Within PET-MAD-S 1.6 (machine-learned potential), Mg2Cd2HgSe5 (P3m1) is found to have an elastic stiffness constant C44 of 14.58 GPa. MnFePd3Ni3 (P4mm) was studied in MACE-MPA-0 (machine-learned potential), where its elastic stiffness constant C44 equals 105.9 GPa. RuCo2TiSi4 (R-3m) was studied in SevenNet-0 (machine-learned potential), where its elastic stiffness constant C44 equals 53.61 GPa. Within MACE-MPA-0 (machine-learned potential), AuInO2 (R-3m) is found to have an elastic stiffness constant C44 of 27.90 GPa, a Poisson's ratio (Voigt–Reuss–Hill average) of 0.345, a polycrystalline P-wave velocity of 4.142 km s⁻¹, a vt (polycrystal) of 2.016 km s⁻¹ and a Debye temperature derived from elastic moduli of 270.1 K. LaGaBi2O6 (R3) was studied in MACE-MPA-0+D3(BJ) (machine-learned potential), where its elastic stiffness constant C44 equals 38.06 GPa, its Poisson's ratio (Voigt–Reuss–Hill average) equals 0.355, its polycrystalline P-wave velocity equals 4.355 km s⁻¹, its vt (polycrystal) equals 2.063 km s⁻¹ and its Debye temperature derived from elastic moduli equals 281.0 K. Within r²SCAN, cubic perovskite BaFeO3 is found to have an elastic stiffness constant C44 of 121.2 GPa, a highest spin magnetic moment among all atomic sites of 3.455 μB, a Poisson's ratio (Voigt–Reuss–Hill average) of 0.248, a polycrystalline P-wave velocity of 6.647 km s⁻¹, a vt (polycrystal) of 3.845 km s⁻¹ and a Debye temperature derived from elastic moduli of 551.4 K. MgZnSn2O6 (R3) was studied in SevenNet-l3i5 (machine-learned potential), where its elastic stiffness constant C44 equals 41.83 GPa, its Poisson's ratio (Voigt–Reuss–Hill average) equals 0.323, its polycrystalline P-wave velocity equals 6.039 km s⁻¹, its vt (polycrystal) equals 3.085 km s⁻¹ and its Debye temperature derived from elastic moduli equals 451.6 K. Within PET-OMat-S (machine-learned potential), BaFe2ZrO6 (R3) is found to have an elastic stiffness constant C44 of 42.31 GPa, a Poisson's ratio (Voigt–Reuss–Hill average) of 0.293, a polycrystalline P-wave velocity of 5.926 km s⁻¹, a vt (polycrystal) of 3.205 km s⁻¹ and a Debye temperature derived from elastic moduli of 454.4 K. Within PET-OMAD-S (machine-learned potential), Na4CuTl3 (P-4m2) is found to have an elastic stiffness constant C44 of 13.57 GPa. RuMoN2 (R-3m) was studied in PET-OMat-S (machine-learned potential), where its elastic stiffness constant C44 equals 138.3 GPa, its Poisson's ratio (Voigt–Reuss–Hill average) equals 0.350, its polycrystalline P-wave velocity equals 6.746 km s⁻¹, its vt (polycrystal) equals 3.239 km s⁻¹ and its Debye temperature derived from elastic moduli equals 506.2 K. CdBe4S5 (R3m) was studied in PET-OMAD-S (machine-learned potential), where its elastic stiffness constant C44 equals 37.60 GPa. Within MACE-MPA-0 (machine-learned potential), ordered Mg0.25Zn0.75O (P3m1) is found to have an elastic stiffness constant C44 of 37.74 GPa. Sb2Al3As5 (R3m) was studied in SevenNet-0 (machine-learned potential), where its elastic stiffness constant C44 equals 0.93 GPa and its Poisson's ratio (Voigt–Reuss–Hill average) equals 0.414. Within DFT-LDA, AuGa2 (Fm-3m) is found to have an elastic stiffness constant C44 of 23.94 GPa. CrNbCN (R3m) was studied in PET-OMat-S (machine-learned potential), where its elastic stiffness constant C44 equals 28.95 GPa, its Poisson's ratio (Voigt–Reuss–Hill average) equals 0.374, its polycrystalline P-wave velocity equals 7.071 km s⁻¹, its vt (polycrystal) equals 3.175 km s⁻¹ and its Debye temperature derived from elastic moduli equals 492.7 K. Within PET-OMat-S (machine-learned potential), BaTi2HfO6 (P4/mmm) is found to have an elastic stiffness constant C44 of 3.44 GPa, a Poisson's ratio (Voigt–Reuss–Hill average) of 0.420, a polycrystalline P-wave velocity of 5.426 km s⁻¹, a vt (polycrystal) of 2.011 km s⁻¹ and a Debye temperature derived from elastic moduli of 295.3 K. Ru2NiAgAl4 (R-3m) was studied in SevenNet-0 (machine-learned potential), where its elastic stiffness constant C44 equals 38.90 GPa, its Poisson's ratio (Voigt–Reuss–Hill average) equals 0.392, its polycrystalline P-wave velocity equals 5.344 km s⁻¹, its vt (polycrystal) equals 2.256 km s⁻¹ and its Debye temperature derived from elastic moduli equals 316.6 K. Lu2GaYO6 (P-6m2) was studied in MACE-MPA-0+D3(BJ) (machine-learned potential), where its elastic stiffness constant C44 equals 72.88 GPa, its Poisson's ratio (Voigt–Reuss–Hill average) equals 0.321, its polycrystalline P-wave velocity equals 5.609 km s⁻¹, its vt (polycrystal) equals 2.880 km s⁻¹ and its Debye temperature derived from elastic moduli equals 404.4 K. SrCuN (P63/mmc) was studied in r²SCAN, where its elastic stiffness constant C44 equals 50.33 GPa, its Poisson's ratio (Voigt–Reuss–Hill average) equals 0.278, its polycrystalline P-wave velocity equals 5.155 km s⁻¹, its vt (polycrystal) equals 2.857 km s⁻¹ and its Debye temperature derived from elastic moduli equals 383.5 K. Ru2CoCuAl2 (P4/mmm) was studied in SevenNet-0 (machine-learned potential), where its elastic stiffness constant C44 equals 95.81 GPa, its Poisson's ratio (Voigt–Reuss–Hill average) equals 0.383, its polycrystalline P-wave velocity equals 5.937 km s⁻¹, its vt (polycrystal) equals 2.585 km s⁻¹ and its Debye temperature derived from elastic moduli equals 369.7 K. Within PET-OMAD-S (machine-learned potential), In3BP2As2 (R3m) is found to have an elastic stiffness constant C44 of 24.70 GPa, a Poisson's ratio (Voigt–Reuss–Hill average) of 0.320, an empirical Vickers hardness estimate of 4.204 GPa, a polycrystalline P-wave velocity of 4.542 km s⁻¹, a vt (polycrystal) of 2.338 km s⁻¹ and a Debye temperature derived from elastic moduli of 273.7 K. Cu2InAlS4 (P-3m1) was studied in SevenNet-l3i5 (machine-learned potential), where its elastic stiffness constant C44 equals 4.35 GPa and its Poisson's ratio (Voigt–Reuss–Hill average) equals 0.388. AuCu3OS (R3m) (constrained to the AgCu3OS lattice) was studied in GGA-PBE, where its elastic stiffness constant C44 equals 16.90 GPa, its Poisson's ratio (Voigt–Reuss–Hill average) equals 0.399, its polycrystalline P-wave velocity equals 3.220 km s⁻¹, its vt (polycrystal) equals 1.319 km s⁻¹ and its Debye temperature derived from elastic moduli equals 172.2 K. Within SevenNet-l3i5 (machine-learned potential), CuBiO2 (P4mm) is found to have an elastic stiffness constant C44 of 5.43 GPa, a Poisson's ratio (Voigt–Reuss–Hill average) of 0.387, a polycrystalline P-wave velocity of 2.750 km s⁻¹, a vt (polycrystal) of 1.179 km s⁻¹ and a Debye temperature derived from elastic moduli of 161.8 K.